First-principles data

When LaCoC2 in Amm2, orthorhombic is calculated with r2SCAN+rVV10, the crystal density is 6.83 g/cm3, the ΔE vs. competing phases is 22 meV/atom, the cohesive energy (E_coh) is 6.46 eV atom⁻¹ and the DOS at E_F is 0.30 per eV per atom.
When LiTcN2 in I-42d, tetragonal is calculated with r2SCAN, the computed energy band gap is 0.00 eV.
When Hf3Zr4Zn in P-6m2, hexagonal is calculated with r2SCAN, the crystal density is 9.15 g/cm3, the ΔE vs. competing phases is 122 meV/atom, the cohesive energy (E_coh) is 5.39 eV atom⁻¹ and the DOS at E_F is 0.79 per eV per atom.
When CsNb3Sn5 in P6/mmm is calculated with r2SCAN, the net magnetization is 0.00 μB/atom.
We ran r2SCAN on LiB3 in P4/mbm, tetragonal and found that its shear elastic modulus is 86 GPa and its tensile modulus is 207 GPa.
We ran PBEsol on ThSi2-type yttrium disilicide in I4_1/amd, tetragonal and found that its ω_log is 15.8 meV, its London penetration depth λ_L in the clean limit is 47 nm, its ξ_0 (clean limit) is 118 nm, its spread of SC gap Δ(k) over the FS is 25 % and its λ_ep⟨(ħω)²⟩ is 434 meV².
When Li4Pd2HF in P-3m1 is calculated with r2SCAN, the volume per atom is 10.9 Å3/atom.
When BaAc2PtO5 in C2/m, monoclinic is calculated with r2SCAN, the volume per atom is 18.1 Å3/atom.
When CsTlF2 in P4mm, tetragonal is calculated with r2SCAN+rVV10, the computed energy band gap is 3.48 eV.
When Tl2MgSe2 in P-4m2, tetragonal is calculated with r2SCAN+rVV10, the volume per atom is 28.0 Å3/atom.
We ran HSE06 on tungsten sulfide tetrachloride in P-1, triclinic and found that its computed energy band gap is 2.81 eV.
When RbPd2Se3 in R-3m, rhombohedral is calculated with r2SCAN, the high-frequency dielectric constant is 10.35.
When Tm2Zn17 in R-3m, rhombohedral is calculated with the free ion's multiplets, the effective magnetic moment of the free f ion at 300 K is 7.6 μ_B.
When hexagonal tantalum disilicide is calculated with r2SCAN+rVV10, the hyperbolic window width ΔE is 0.00 eV, the CIE 1976 a,b chroma is 4, the CIE L* is 76, the redness (a*) is -2, the b* (yellowness/blueness) is -4 and the lowest plasma energy ħω_p over all polarisations is 3.34 eV.
When Cs4HgS2 in P3m1 is calculated with r2SCAN with spin-orbit coupling, the CBM spin splitting (r2SCAN) is 289 meV, the single-axis spin fraction at the valence band edge in r²SCAN is 100 %, the r²SCAN spin-splitting energy ΔE at the VBM is 29 meV, the VBM k-linear spin-splitting strength (r2SCAN+SOC) is 0.19 eV Å and the valley splitting energy at the top of the valence band with the r2SCAN meta-GGA is 0.000 meV.
We ran r2SCAN+U on Li7Cr2O6F3 in P-1, triclinic and found that its maximum local magnetic moment is 1.67 μ_B, its J_s is 0.00 T and its energy change from FM to the most stable non-FM ordering is -9 meV per magnetic atom.
When RbTlO2 in R-3m is calculated with HSE06, the net magnetization is 0.00 μB/atom.
We ran r2SCAN+D4 on TaNbO3Cl4 in P1, triclinic and found that its crystal density is 3.87 g/cm3 and its ΔE vs. competing phases is 13 meV/atom.
We ran HSE06 on Li2HPO4 in P21 and found that its computed direct band gap is 7.52 eV.
We ran r2SCAN+rVV10 on CrTh2N3 in Immm and found that its net magnetization is 0.00 μB/atom.
When cubic strontium magnesium molybdenum oxide is calculated with the Bethe-Salpeter equation (on r2SCAN's bands), the S_1 exciton binding energy (BSE) is 1.064 eV, the energy offset ΔE of the lowest optically bright exciton from the lowest singlet state is 713 meV, the first bright exciton's total oscillator strength is 1.91 per nm³ and the singlet–triplet energy gap ΔE_ST is 337.5 meV.
We ran r2SCAN+rVV10 on elpasolite K2NaAlH6 and found that its crystal density is 1.74 g/cm3, its ΔE vs. competing phases is -38 meV/atom and its cohesive energy (E_coh) is 2.43 eV atom⁻¹.
When LiScNi2H6 in Fm-3m, cubic is calculated with PET-OMat, quasi-harmonic to first order (on a structure that the potential relaxed and DFT didn't), the average linear thermal expansion coefficient at 300 K (machine-learning potential) is 9.2 ppm/K, the mean α_L (ML potential, 300–1000 K) is 12.1 ppm/K, the Grüneisen parameter γ at 300 K (MLIP) is 0.88, the a-axis CTE at 300 K (MLIP) is 9.2 ppm/K, the linear thermal expansion coefficient along the b axis at 300 K from a machine-learned potential is 9.2 ppm/K and the thermal expansion coefficient along the c axis at 300 K from a machine-learned potential is 9.2 ppm/K.
We ran r2SCAN on NaLiTa2O4 in R3m and found that its high-frequency dielectric constant is 7.08, its frequency of the lowest-lying optic mode at the zone centre is 44 cm⁻¹ and its frequency of the highest optical mode at the Γ point (LO–TO splitting included) is 704 cm⁻¹.